Calculated properties

BaSr$_{2}$O$_{3}$ [P$\bar{3}$m1, trigonal], T = 300 K by DFT-r2SCAN → ω at 50% κ$_{ph}$ accumulation (100 nm grains) 83 cm^-1, ω at 90% κ$_{ph}$ accumulation (100 nm grains) 254 cm^-1